Calculated properties

r2SCAN molecular dynamics run on Si(110), with one H on each top Si atom, then modified (H replaced by F: 2.4 per nm²), recoil ejection of F from the surface, kick along the outward normal to the F atom, which has 1 F-Si bond to the surface and is outermost, 1.25 nm² cell at 0 K, one trajectory after a recoil of 7.028 eV finished: instantaneous restoring force experienced by F at time 6.6 fs = 3.57 eV/Å, instantaneous restoring force experienced by F at time 14.26 fs = 2.99 eV/Å, instantaneous restoring force experienced by F at time 23.14 fs = 2.33 eV/Å, instantaneous restoring force experienced by F at time 33.64 fs = 1.39 eV/Å, instantaneous restoring force experienced by F at time 47.14 fs = 0.76 eV/Å, instantaneous restoring force experienced by F at time 62.14 fs = 0.39 eV/Å
DD-r2SCAN run on theta-Al2O3, oxygen vacancy defect (Vac_O), 3-coordinate O site, mean O–Al bond length 1.79 Å, spin-only moments 0 μB (charge 0) and 1 μB (charge -1) finished: ΔQ in the one-dimensional configuration coordinate diagram (0/-1) = 1.50 amu^½ Å, maximum atomic displacement between charge states 0 and -1 = 0.13 Å
rev-vdW-DF2//r2SCAN+rVV10 run on hydroxylated hexagonal La2O3(0001) at a coverage of 10.0 OH per nm², reaction OH* + NH3 → NH2* + H2O (surface group's replacement), 1.20 nm² surface cell (remark: not checked against measurements; a higher saddle may lie on the way; a lower path may exist; the product isn't quite the equation's; the saddle covers only a later part of the step; the saddle covers only part of the step) finished: reverse activation energy from the adsorbed products = 0.01 eV
ωB97X-D3(BJ) run on the gas-phase insertion MoO2Br2 + SiHCl → MoO2(SiHBrCl)Br finished: TS entropy at 298 K and 1 bar relative to separated reactants (singlet pathway, step 2 of 2) = -179.1 J/(mol K), zero-point part of the activation enthalpy with respect to the separated reactants in step 2 of the 2-step singlet mechanism = 9.2 kJ mol⁻¹
rev-vdW-DF2 run on SiH2SiH2* dissociation to 2 SiH2* on the Co/Si termination of CoSi2(110) (remark: the saddle has no imaginary mode on a rigid slab; the barrier may be far too high, as the path may not begin at the reactant's lowest pose) finished: Si–Si distance at the transition state (breaking bond) = 3.99 Å, Q_ads^TS (Bader, net) = 0.12 e, zero-point energy correction to the forward activation energy = 0.00 eV
HSE06//r2SCAN+rVV10 run on Ge(100) 2×1 with both atoms of every dimer bearing one H, and Cl in place of 4.7 H per nm², 1.28 nm² surface cell (remark: r2SCAN+rVV10 missed its lab check on level shifts) finished: vacuum-referenced VBM of the slab's upper half = -6.43 eV, lowest unoccupied state in the upper half of the slab, referenced to the vacuum level = -4.67 eV
RPBE run on rock-salt CTa (space group Fm-3m), helium diffusing interstitially, path: the lowest for long-range travel (remark: not checked against measurements) finished: lowest principal value of the elastic dipole difference, saddle point minus orientation-averaged ground state (positive = expansive) = -10.7 eV, intermediate principal component of the activation elastic dipole, saddle point minus orientation-averaged ground state (positive if it expands the crystal) = 9.5 eV, highest principal value of the activation elastic dipole tensor (saddle point minus orientation-averaged ground state, positive for expansion) = 12.7 eV
r2SCAN+rVV10 run on layered hexagonal (held flat) Al0.67Sc0.33N with P on 2.08% of the anion sites, stress-free, Al32Sc16PN47 SQS supercell, one configuration finished: CN_eff(Al) = 4.4, mean interatomic distance from Al to its bonded neighbors = 1.971 Å, CN_eff(Sc) = 4.8, mean interatomic distance from Sc to its bonded neighbors = 2.116 Å, CN_eff(N) = 4.4, mean interatomic distance from N to its bonded neighbors = 2.010 Å
LAK on r2SCAN geometries run on amorphous multicomponent oxide with In, Ga and Zn cations in a mole ratio of 2:1:2, In atom (neighbours O at 2.07, 2.11, 2.12, 2.16 and 2.18 Å; nearest metal Zn at 3.00 Å; 5.28 Å from the defect) at an O vacancy holding one H (charge 0; as H on metal; the missing O was bonded to 2 Ga and 1 Zn; nearest metals Ga at 1.7 Å, Zn at 1.9 Å, Ga at 2.3 Å, Zn at 3.0 Å and In at 3.4 Å) (remark: not checked against measurements; a learned potential made the glass; it may ionize in a larger cell; the isotropic part lacks core polarization; this form is never the stable one in HSE06) finished: ¹¹⁵In Fermi contact hyperfine coupling = 188 MHz, smallest-magnitude principal value of the ¹¹⁵In hyperfine tensor = 184 MHz, middle eigenvalue of the In-115 hyperfine matrix (ordered by magnitude) = 184 MHz, strongest principal hyperfine coupling to the indium-115 nucleus = 196 MHz
DFT (r2SCAN) run on cubic CaF2 (space group Fm-3m), vacancy–titanium defect pair (Vac_Ca–Ti_Ca), lowest-energy structure on the migration pathway (remark: a rival form or path lies close; not checked against measurements) finished: Ω_rel at q = 0 = 6.1 Å3
ωB97X-D3(BJ) run on transition state of the gas-phase protolysis Co(EtCp)2 + HCOOH → Co(EtCp)(HCOO) + EtCpH, quartet path; EtCpH: 1-ethylcyclopentadiene finished: distance between the H and C atoms of the bond being made = 1.36 Å, Mayer bond order of the developing hydrogen–carbon bond = 0.47
DFT (PBEsol) run on antipolar orthorhombic (Pbca) Hf0.75Zr0.25O2 with Y on 12.5% of the cation sites and compensating vacancies on 3.12% of the O sites, stress-free, one quasi-random Hf21Zr7Y4O62 cell finished: smallest pseudocubic lattice constant = 5.047 Å, pseudocubic lattice parameter bpc, with apc ≤ bpc ≤ cpc = 5.110 Å, longest pseudocubic lattice constant = 5.244 Å
ωB97M-V//PBE0-D3(BJ) run on the gas-phase reaction AuMe3(PH3) → AuMe3 + PH3 (remark: this method missed its lab check) finished: Gibbs energy change on reaction at 700 K and 1 bar = 6 kJ mol⁻¹
HSE06 on r2SCAN+rVV10 geometries run on perovskite cell of 8 SrTiO3 units with 4 of its strontium atoms replaced by barium, one quasi-random cell, (111) film at -2% biaxial strain, space group Cc (remark: not checked against measurements; for one orientation of the dopants) finished: calculated bandgap energy = 3.46 eV
rev-vdW-DF2//r2SCAN+rVV10 run on α-cristobalite SiO2(101) with a single-silanol density of 4.9 nm⁻², reaction O-Si(SiCl3)Cl2* + iPrOH → O-Si(SiCl3)Cl(OiPr)* + HCl (co-reactant's ligand exchange; following O-H* + Si2Cl6 → O-Si(SiCl3)Cl2* + HCl; the grafted Si is bonded to one O of the surface; SiCl3 = trichlorosilyl), 1.63 nm² supercell (remark: r2SCAN+rVV10 missed its lab check on barriers; a higher saddle may lie on the way) finished: reaction barrier with respect to the adsorbed initial state = 0.55 eV, transition-state energy relative to the separated reactants = -0.28 eV, reverse activation energy relative to the adsorbed products = 0.52 eV
LAK + Landauer transport run on tin at the Σ3 (111) coherent twin boundary with a [1-10] tilt axis in fcc rhodium, substituted for Rh, areal solute concentration 1.33 atoms/nm² (remark: the same calculation in r2SCAN missed its lab check on pure metals' clean boundaries; the solute hardly binds there; the solute's site lies off the boundary plane; may not be converged) finished: solute-induced increase in specific grain boundary resistance = 0.0828 fΩ m², area-normalized resistance = 0.150 fΩ m², mean electron reflection probability = 25.1 %, Landauer conductance per unit cross-sectional area = 1.675 ×10¹⁵ S/m²
RPBE//rev-vdW-DF2 run on F elimination from adsorbed RuF5 to adsorbed RuF4 on Al-terminated RuAl(100) already carrying 11.2 F/nm², surface cell area 1.07 nm² (remark: the surface itself rearranges; the layer rearranges into a higher form than its reference, and a lower one may exist) finished: activation barrier relative to the adsorbed reactant = 0.69 eV, Ea,rev (from separately adsorbed products) = 1.73 eV, TS energy shift, covered minus clean surface, gas-referenced = 5.04 eV
optB88-vdW on rev-vdW-DF2 geometries run on clean Ag(111), ordered monolayer of the phosphonic acid C12H27O3P (R-PO(OH)2 → RPO3* + H2, R = dodecyl), areal density 3.97 nm⁻², 2-molecule supercell (remark: this kind of calculation missed its lab check; such changes were mostly too negative; noisy by about 0.05 eV) finished: Φ_coated − Φ_uncoated = 0.57 eV
dielectric-dependent r2SCAN hybrid on r2SCAN geometries run on hexagonal CSi (space group P63mc), Si-site Cu at an a-type TED, 4H, Burgers vector b = 1/3⟨11-20⟩, dislocation line ∥ [0001], (1-100) glide plane, most stable core found, one defect every 10.1 Å along the dislocation (remark: the same calculation in r2SCAN missed its lab check in Si; may not be converged with the cell's size; a better reconstructed core would probably bind less) finished: defect–dislocation interaction energy at defect charge q = -1, with attraction counted as positive = 3.04 eV
optB88-vdW//rev-vdW-DF2 run on dissociation of adsorbed H2O2 into adsorbed OOH and H on PF3-precovered Ir(111) (2.9 PF3 per nm²), surface cell area 1.03 nm² (remark: the same calculation in rev-vdW-DF2 missed its lab check on clean surfaces' barriers; a reactant or product has no intact minimum; further bonds break past the saddle) finished: activation barrier relative to the adsorbed reactant = 0.67 eV, TS energy shift, covered minus clean surface, gas-referenced = 0.03 eV
DFT (r2SCAN) run on amorphous gallium zinc oxide with an atomic Ga:Zn ratio of 2:1, O atom (bonded to 2 Ga and 1 Zn; 2.05 Å from the defect) at an O vacancy (charge +2; the missing O was bonded to 2 Ga and 1 Zn; nearest metals Ga at 1.8 Å, Zn at 2.3 Å, Ga at 2.4 Å, Ga at 3.1 Å and Ga at 3.1 Å) (remark: not checked against measurements; a learned potential made the glass; without the cell's charged background, about 0.2 eV higher per unit of positive charge; with the core hole its sign may differ) finished: initial-state chemical shift of the O 1s binding energy from its mean in the defect-free film = 0.44 eV, O 1s BE shift (initial state only, same atom, defective minus pristine) = 0.59 eV
DFT (r2SCAN) run on tetragonal rutile O2Sn, oxygen-site arsenic (As_O), q = +5, As displaced from the lattice site on relaxation, similar to a vacancy–interstitial complex (remark: its structure depends on the supercell's size) finished: on-site IFC of As (softest axis) = 17.9 eV/Å², middle eigenvalue of the on-site force-constant matrix of As = 26.4 eV/Å², As self-force constant along the stiffest principal axis = 30.0 eV/Å²
r2SCAN on HSE06 geometries run on HfO4Zr (space group Pc), fluorine–aluminum defect pair (F_O–Al_Zr), polar orthorhombic phase, Hf and Zr in alternate (001) planes, charge +1, spin 1/2, on the O site with 2 Hf and 1 Zr at a mean 2.11 Å, about C1 symmetry, nucleus: O with 1 Al at 1.89 Å, 1 Hf at 2.30 Å and 1 Zr at 2.60 Å, with the most spin (remark: a lower, rearranged state exists) finished: ¹⁷O quadrupolar coupling constant CQ = -10.1 MHz, Voronoi spin population of the atom = 0.657 electrons
r2SCAN molecular dynamics run on BN (space group F-43m), recoiling N atom, bonded to 4 B, 184-atom cell at 0 K, kicked about 3° off [110], 33° from pointing at a bonded neighbour, on a line that passes 0.1 Å from the N atom 2.5 Å ahead, one trajectory after a recoil of 29.7 eV finished: time at which the potential energy reaches its maximum = 20.8 fs, displacement of the primary knock-on atom from its lattice site at maximum potential energy = 1.98 Å, shortest B-B interatomic distance in the supercell during the trajectory = 1.91 Å, d_min(B–N) reached in the cell = 1.09 Å, shortest N-N interatomic distance in the supercell during the trajectory = 1.23 Å